Calculated properties

Compound  Symmetry  System  Functional  Remark  Result
PtS4Zr  P-3m1  -  GLLB-SC  -  mh* (harmonic average over directions) 0.901 mₑ
AlGa2N4Y  Cm  -  LDA  doubtful  mh* (harmonic average over directions) 2.035 mₑ
GaIn2N3  Cm  (010) plane strained biaxially by -1%  PBEsol  doubtful: the gap is so narrow that the bands may be inverted  mh* (harmonic average over directions) 0.123 mₑ
N2NbTa  Imm2  -  PBE  -  mh* (harmonic average over directions) 0.170 mₑ
GeO8Si2Zr  C2/m  (001) plane strained biaxially by +2.4%  PBE  -  mh* (harmonic average over directions) 1.617 mₑ
Mg4Pb4S7Se  Cm  +1% (100) biaxial strain, out-of-plane dimension fixed  WC  -  mh* (harmonic average over directions) 0.425 mₑ
BGaN4Y2  P3m1  -  LDA  -  mh* (harmonic average over directions) 1.259 mₑ
CuLaSTe  P21/c  -  PBEsol  -  mh* (harmonic average over directions) 0.265 mₑ
PbSSeZn  R3m  -  WC  -  mh* (harmonic average over directions) 0.623 mₑ
GeSb2SeTe3  R3m  -  vdW-DF  doubtful: the gap is so narrow that the bands may be inverted  mh* (harmonic average over directions) 0.255 mₑ
ClIIn2  Amm2  -  LDA (VWN)  -  mh* (harmonic average over directions) 0.322 mₑ
GeO6PbTi2  P4mm  -  r2SCAN  -  mh* (harmonic average over directions) 0.712 mₑ
BaO6SrZr2  Amm2  -  WC  -  mh* (harmonic average over directions) 1.278 mₑ
LaYAl2O6  I-42m  +2.4% biaxial strain in the (001) plane  PBE  doubtful  mh* (harmonic average over directions) 2.216 mₑ
BaO6SnSrTi  Pmmm  -  PBEsol  -  mh* (harmonic average over directions) 1.141 mₑ
KAuS  Cmcm  -2.4% uniaxial strain along [001]  r2SCAN  -  mh* (harmonic average over directions) 0.916 mₑ
Al5As4InP2  Pmm2  (010) plane strained biaxially by +1.2%  PBEsol  -  mh* (harmonic average over directions) 0.233 mₑ; total energy per atom referenced to zero strain 2.928 meV per atom; direction-averaged in-plane stress σip (positive for tension) 1.740 GPa
LaO4PbSc  I4mm  +1.5% uniaxial deformation along [001]  PBE  -  mh* (harmonic average over directions) 0.814 mₑ
MoSe2  -  ultrathin sheet, isotropic in-plane strain of +0.75%  MS2  -  mh* (harmonic average over directions) 0.593 mₑ; total energy per atom referenced to zero strain 1.299 meV per atom; average in-plane stress (tensile positive) 1.042 N/m
Ga2AlB3P6  Amm2  -  PBE+D3(BJ)  doubtful  mh* (harmonic average over directions) 0.792 mₑ
Zn2InAl3O8  Cm  -3% biaxial strain in the (100) plane  PBE+D3(BJ)  -  mh* (harmonic average over directions) 1.933 mₑ
Al3As4B  Amm2  (100) plane strained biaxially by +1.5%  PBEsol  doubtful: the gap is so narrow that the bands may be inverted  mh* (harmonic average over directions) 0.154 mₑ
Ti2PtNiGe2  P-4m2  -  PBEsol  -  mh* (harmonic average over directions) 0.734 mₑ
marcasite FeS2  Pnnm  -1.5% biaxial strain in the (001) plane  r2SCAN  -  mh* (harmonic average over directions) 0.822 mₑ; total energy per atom referenced to zero strain 7.831 meV per atom; direction-averaged in-plane stress σip (positive for tension) -5.977 GPa
KLaO2  R-3m  (10-10) plane strained biaxially by +3.6%  PBE  doubtful  mh* (harmonic average over directions) 1.496 mₑ
KNaO3Ti  C2/c  -3% uniaxial deformation along [010]  PBE  -  mh* (harmonic average over directions) 2.410 mₑ
AlGa2N6Sc3  Cm  -  r2SCAN  -  mh* (harmonic average over directions) 0.852 mₑ
NbVO5  Cm  at 4 GPa  PBEsol  -  mh* (harmonic average over directions) 1.961 mₑ
wurtzite MgTe  P63mc  (0001) plane strained biaxially by -1.5%  PBE  -  mh* (harmonic average over directions) 0.479 mₑ; total energy per atom referenced to zero strain 3.071 meV per atom; direction-averaged in-plane stress σip (positive for tension) -0.946 GPa
SnGeSiS6  Cc  at 3 GPa  PBE  doubtful  mh* (harmonic average over directions) 0.992 mₑ
AlGa4P5  I-4m2  -  PBE  -  mh* (harmonic average over directions) 0.230 mₑ; Hill shear modulus 50.32 GPa; Young's modulus (Voigt–Reuss–Hill average) 124.2 GPa; elastic modulus C11 153.8 GPa; elastic modulus C12 26.01 GPa
Ga3B3N5As  Cm  -  PBEsol  doubtful  mh* (harmonic average over directions) 0.390 mₑ